Computed values

r²SCAN predicts that LiRaCuF6 (P312) has a field gradient Vzz (Cu) of 0.71 ×10²¹ V/m², a field gradient's asymmetry (Cu) of 0.01, a quadrupole coupling size (Cu) of 3.79 MHz, a highest NQR line (Cu) of 1.89 MHz, a field gradient Vzz (F) of 11.9 ×10²¹ V/m² and a field gradient's asymmetry (F) of 0.08. r²SCAN predicts that Zr3TiSb2 (Immm) has a quadrupole coupling size (Sb) of 10.6 MHz and a highest NQR line (Sb) of 3.15 MHz. r²SCAN shifted to the HSE06 gap gives monoclinic NpRb2Cs3O6 (C2/m) a refractive index at 589 nm (along a) of 1.87, a refractive index at 589 nm (along b) of 1.87 and a refractive index at 589 nm (perpendicular to the ab plane) of 1.90. r²SCAN gives CsCo2As2 (I4/mmm) an electrons per atom (filled shells, As 4p) of 3.8 and a band centre from the Fermi level (filled shells, As 4p) of -3.89 eV. r²SCAN+rVV10 gives HgZnTe2 (Pmc21) a gap slope with pressure of 71.9 meV/GPa, a calculated gap slope with log volume of -3.38 eV, a calculated least direct gap slope with log volume of -3.38 eV and a hydrostatic bulk modulus of 47.1 GPa. r²SCAN predicts that tetragonal CoFeScP2 (I-4m2) has a states at the Fermi level per eV per atom of its element (Sc 3d) of 0.54, a states at the Fermi level per eV per atom of its element (Fe 3d) of 0.81, a states at the Fermi level per eV per atom of its element (Co 3d) of 0.47 and a states at the Fermi level per eV per atom of its element (P 3p) of 0.12. r²SCAN+rVV10 gives Sr5Ge2Te2 (Cmce) an electron density of states mass of 1.8 m_e, an effective density of conduction states at 300 K of 6.1e+19 per cm³, a distance to the next conduction band of 0.00 eV, a hole mass of 0.86 m_e, a hole density of states mass of 3.7 m_e and an effective density of valence states at 300 K of 1.8e+20 per cm³. r²SCAN+rVV10 predicts that orthorhombic RbP5 (Pmc21) has a hole mass (along a) of 2.1 m_e, a hole mass (along c) of 2.4 m_e and a hole mass (along b) of 15 m_e. r²SCAN predicts that tetragonal Al4Zn3PdY2 (P-4m2) has a reflectance (450 nm) of 53 %, a reflectance (550 nm) of 53 %, a reflectance (633 nm) of 53 % and a reflectance (650 nm) of 53 %. r²SCAN gives Ba3Ga3TaSi2O14 (P321) a shear modulus of 49.0 GPa, a Young's modulus of 126 GPa, a Poisson ratio of 0.29, a density of 5.48 g/cm³, a hydrostatic bulk modulus of 101 GPa and a universal anisotropy index of 0.15. r²SCAN gives tetragonal RuNb3Ta4 (P4/mmm) a resistivity times mean free path along worst axis of 17.7 ×10⁻¹⁶ Ω m². r²SCAN predicts that orthorhombic Au5Pd6Sb (Immm) has a mean Bader basin volume (Pd) of 15.5 Å³, a mean Bader basin volume (Au) of 17.8 Å³ and a mean Bader basin volume (Sb) of 16.1 Å³. r²SCAN gives cubic Al4ScY (F-43m) a states at the Fermi level of 0.58 per eV per atom. r²SCAN+rVV10 gives orthorhombic Bi2PdLa5 (Pnma) a states at the Fermi level per eV per atom of its element (La 5d) of 0.98, a states at the Fermi level per eV per atom of its element (La 4f) of 0.098, a states at the Fermi level per eV per atom of its element (Pd 4d) of 0.16, a states at the Fermi level per eV per atom of its element (Bi 6s) of 0.011 and a states at the Fermi level per eV per atom of its element (Bi 6p) of 0.12. r²SCAN gives orthorhombic Ag5YLa6 (Cmmm) an electrons per atom (filled shells, Ag 4d) of 9.7 and a band centre from the Fermi level (filled shells, Ag 4d) of -4.99 eV. r²SCAN gives tetragonal NbZrSi (P4/nmm) a mean Bader basin volume (Zr) of 15.9 Å³, a mean Bader basin volume (Nb) of 16.1 Å³ and a mean Bader basin volume (Si) of 22.5 Å³.